Within r2SCAN meta-GGA, V4CSe5 (C2/m) is found to have a K/G of 1.07, a longitudinal wave velocity of 3.73 km/s, a transverse speed of sound of 2.41 km/s, an average speed of sound of 2.64 km/s, a characteristic Debye temperature Θ of 301 K and a lower limit of lattice thermal conductivity of 0.69 W/mK.
Within r2SCAN meta-GGA, β-NiZn (Pm-3m) (remark: metallic, and in good metals electrons carry most of the heat) is found to have a K/G of 3.27, a longitudinal wave velocity of 5.20 km/s, a transverse speed of sound of 2.42 km/s, an average speed of sound of 2.73 km/s, a characteristic Debye temperature Θ of 359 K and a lower limit of lattice thermal conductivity of 1.1 W/mK.
anti-bixbyite zinc nitride was studied in r2SCAN meta-GGA, where its K/G equals 2.32, its longitudinal wave velocity equals 6.07 km/s, its transverse speed of sound equals 3.18 km/s, its average speed of sound equals 3.55 km/s, its characteristic Debye temperature Θ equals 469 K and its lower limit of lattice thermal conductivity equals 1.4 W/mK.
Within r2SCAN meta-GGA, CsB7O10(OH)2 (C2/c) is found to have a K/G of 2.31, a longitudinal wave velocity of 4.70 km/s, a transverse speed of sound of 2.46 km/s, an average speed of sound of 2.76 km/s, a characteristic Debye temperature Θ of 361 K and a lower limit of lattice thermal conductivity of 1.0 W/mK.
Y3InAl (Cmcm) was studied in r2SCAN meta-GGA (remark: metallic, and in good metals electrons carry most of the heat), where its K/G equals 1.69, its longitudinal wave velocity equals 4.51 km/s, its transverse speed of sound equals 2.60 km/s, its average speed of sound equals 2.88 km/s, its characteristic Debye temperature Θ equals 287 K and its lower limit of lattice thermal conductivity equals 0.60 W/mK.
Within r2SCAN meta-GGA, La3Pt2Zn2Si4 (#71) (remark: metallic, and in good metals electrons carry most of the heat) is found to have a K/G of 1.94, a longitudinal wave velocity of 4.73 km/s, a transverse speed of sound of 2.62 km/s, an average speed of sound of 2.92 km/s, a characteristic Debye temperature Θ of 317 K and a lower limit of lattice thermal conductivity of 0.74 W/mK.
Within r2SCAN+rVV10, CH7N7O4 (#2) is found to have a K/G of 3.30, a longitudinal wave velocity of 3.95 km/s, a transverse speed of sound of 1.83 km/s, an average speed of sound of 2.06 km/s, a characteristic Debye temperature Θ of 297 K and a lower limit of lattice thermal conductivity of 0.99 W/mK.
Within r2SCAN meta-GGA, Ti4WRh3 (#123) (remark: metallic, and in good metals electrons carry most of the heat) is found to have a K/G of 4.29, a longitudinal wave velocity of 5.29 km/s, a transverse speed of sound of 2.23 km/s, an average speed of sound of 2.52 km/s, a characteristic Debye temperature Θ of 305 K and a lower limit of lattice thermal conductivity of 0.89 W/mK.
Within r2SCAN+rVV10, C2H6O6Zn (P21/c) is found to have a K/G of 2.38, a longitudinal wave velocity of 4.61 km/s, a transverse speed of sound of 2.39 km/s, an average speed of sound of 2.68 km/s, a characteristic Debye temperature Θ of 381 K and a lower limit of lattice thermal conductivity of 1.2 W/mK.
Mg3Ir4Si (I4/mmm) was studied in r2SCAN meta-GGA (remark: metallic, and in good metals electrons carry most of the heat), where its K/G equals 1.80, its longitudinal wave velocity equals 5.07 km/s, its transverse speed of sound equals 2.86 km/s, its average speed of sound equals 3.18 km/s, its characteristic Debye temperature Θ equals 393 K and its lower limit of lattice thermal conductivity equals 1.0 W/mK.
CsXeF7 (cesium heptafluoroxenate) (#198) was studied in r2SCAN meta-GGA, where its K/G equals 2.28, its longitudinal wave velocity equals 2.45 km/s, its transverse speed of sound equals 1.29 km/s, its average speed of sound equals 1.44 km/s, its characteristic Debye temperature Θ equals 166 K and its lower limit of lattice thermal conductivity equals 0.42 W/mK.
Within r2SCAN meta-GGA, Ge3O4 (#135) is found to have a K/G of 2.80, a longitudinal wave velocity of 5.03 km/s, a transverse speed of sound of 2.48 km/s, an average speed of sound of 2.78 km/s, a characteristic Debye temperature Θ of 352 K and a lower limit of lattice thermal conductivity of 1.0 W/mK.